{"compound": "ilmenite-type zinc metagermanate", "space_group": "No. 148", "system": "(101̄1) surface plane, d_slab = 16.5 Å", "method": "HSEsol", "remark": "doubtful: it includes the strain energy of another functional's geometry", "surface energy [J/m²]": 1.59}
{"compound": "trilead tetraoxide", "space_group": "No. 55", "system": "substitutional P impurity at the Pb site (site 1 of 2), 1 of 12 replaced", "measured": "undoped Pb3O4 (P42/mbc): band gap = 2.1 eV (diffuse reflectance spectroscopy)", "method": "hybrid DFT (HSE06)", "remark": "doubtful: the run may have ended in a false, metastable or unconverged electronic or spin state", "computed widest gap near the Fermi level [eV]": 0.392, "computed gap between filled and empty levels [eV]": 0.000, "net spin moment of the cell [μB]": 0.000, "largest spin moment on one atom [μB]": 0.000}
{"compound": "Pt₂FeV", "space_group": "No. 123", "system": "neutral antisite vanadium on the Fe sublattice, 32 atoms per supercell, pure elements as reference", "method": "DFT-LDA", "remark": "doubtful", "formation energy [eV]": -0.33}
{"compound": "CuCo₄", "system": "(110) slab, around 12 Å thick, {210} surface in the parent cubic setting", "method": "hybrid DFT (HSE06)", "net magnetic moment [μB per atom]": 1.59}